Mn₃Ga (space group Pm3̄m) by AM05 => DOS within ~0.2 eV of EF 1.400 states/eV per atom, average Fermi velocity 2.011 10⁵ m/s, spin polarization near the Fermi level 47.87 %, maximum spin magnetic moment on a single atom 1.441 μ_B [expt.: Mn3Ga (D0_22, I4/mmm): ordered moment = 3.29 μB (for Mn, 2b site, total magnitude, tilted 21 deg from c-axis, neutron diffraction)]
Li₂Sn (space group Fm3̄m) by r2SCAN+D3(BJ) => DOS within ~0.2 eV of EF 0.626 states/eV per atom, average Fermi velocity 6.781 10⁵ m/s
VTiSSe3 (space group Pm) by PBE+D3(BJ) => DOS within ~0.2 eV of EF 0.523 states/eV per atom, spin polarization near the Fermi level 42.77 %, maximum spin magnetic moment on a single atom 0.910 μ_B
WMoN2 (space group Pmm2) by GGA-PBEsol => DOS within ~0.2 eV of EF 0.513 states/eV per atom, arithmetic mean of the Voigt and Reuss shear moduli 164.0 GPa, isotropic Young's modulus in the Voigt–Reuss–Hill (VRH) scheme 431.2 GPa
Fe6NiPt (space group P4/mmm) by GGA-PBEsol => DOS within ~0.2 eV of EF 0.983 states/eV per atom, spin polarization near the Fermi level -58.14 %, maximum spin magnetic moment on a single atom 2.676 μ_B
isoferroplatinum (FePt₃) by GGA-PBEsol (remark: not the ground state; doubtful) => DOS within ~0.2 eV of EF 1.155 states/eV per atom
Pd3Ag3Sn2 (space group Pmm2) by SCAN => DOS within ~0.2 eV of EF 0.355 states/eV per atom
RuCoNi (space group P2₁/m), ε_biax = +0.5% in the (100) plane by vdW-DF2 => DOS within ~0.2 eV of EF 1.439 states/eV per atom, spin polarization near the Fermi level -16.12 %, maximum spin magnetic moment on a single atom 1.132 μ_B